First-principles data

- strontium copper chromium selenide (SrCuCrSe3) (P2_1/m): r2SCAN meta-GGA compression modulus 56 GPa
- LiAsSe2 (Cc): r2SCAN meta-GGA compression modulus 23 GPa
- C9H12O8Zn (P-1): r²SCAN+rVV10 compression modulus 23 GPa
- Ti-V-Mo compound TiV5Mo6 (Immm): r2SCAN meta-GGA compression modulus 225 GPa